Simulation summary

| Formula | System | Theory | Wiberg bond order from Cu to F | Lowest Wiberg bond order from Cu to water | Highest Wiberg bond order from Cu to water |
|---|---|---|---|---|---|
| aqueous [CuF(H₂O)₅]⁺ ion | octahedral, spin multiplicity 2 | ωB97M-V/SMD//B3LYP-D4 with no outer waters | 0.27 | 0.07 | 0.16 |